DFT results

W3ReSe8 [P-6m2]
functional: DFT-LDA
DOS near E$_F$ (about ±0.4 eV): 0.252 states/eV per atom
maximum spin magnetic moment on a single atom: 0.000 μB

Nb2NiCo3 [P63/mmc]
functional: GGA-PBEsol
DOS near E$_F$ (about ±0.4 eV): 1.494 states/eV per atom

Cu$_6$SeS$_5$ [Cm]
functional: DFT-LDA
DOS near E$_F$ (about ±0.4 eV): 0.342 states/eV per atom

FePt2Ni [Cmmm], -1% biaxial strain in the (001) plane
functional: GGA-PBE
DOS near E$_F$ (about ±0.4 eV): 1.122 states/eV per atom
maximum spin magnetic moment on a single atom: 3.054 μB

TaWMo$_2$Se$_8$ [P3m1], -2% biaxial strain in the (0001) plane
functional: GFN1-xTB (tight binding)
DOS near E$_F$ (about ±0.4 eV): 0.297 states/eV per atom
energy difference ΔE with respect to the unstrained lattice: 8.513 meV per atom
mean biaxial stress (tension positive): -3.628 GPa

Nb$_2$AsP [Cm], -3% uniaxial strain along [100]
functional: GGA-PBEsol
DOS near E$_F$ (about ±0.4 eV): 0.259 states/eV per atom
energy difference ΔE with respect to the unstrained lattice: 9.589 meV per atom
stress along the uniaxial loading direction (positive for tension): -6.254 GPa

NaSnS$_2$ [R$\bar{3}$m]
functional: GGA-PBE
DOS near E$_F$ (about ±0.4 eV): 0.442 states/eV per atom

WMoAl$_{10}$ [P312], +6.75% shear strain between [11-20] and [1-100]
functional: GGA-PBEsol
DOS near E$_F$ (about ±0.4 eV): 0.207 states/eV per atom
shearing stress (τ): 6.190 GPa

In$_2$Ga$_3$AlP$_6$ [Cm], at 6 GPa
functional: r2SCAN+D3(BJ)
remark: doubtful: the average over energy may be far from the value at the Fermi level itself, and can even change the other way
DOS near E$_F$ (about ±0.4 eV): 0.240 states/eV per atom

NaLiMn$_4$S$_8$ [F$\bar{4}$3m], -1% biaxial strain in the (110) plane
functional: GGA-PBEsol
remark: doubtful
DOS near E$_F$ (about ±0.4 eV): 0.486 states/eV per atom
spin polarization near E$_F$: -85.25 %

La2CoNi7Zn2 [P-6m2], +3% biaxial strain in the (0001) plane
functional: GGA-PBEsol
DOS near E$_F$ (about ±0.4 eV): 0.918 states/eV per atom
spin polarization near E$_F$: -31.85 %
maximum spin magnetic moment on a single atom: 1.202 μB
energy difference ΔE with respect to the unstrained lattice: 16.93 meV per atom
mean biaxial stress (tension positive): 6.024 GPa

Os3NiSb3As5 [Pm], -3% biaxial strain in the (001) plane, other dimensions held
functional: rev-vdW-DF2
DOS near E$_F$ (about ±0.4 eV): 0.254 states/eV per atom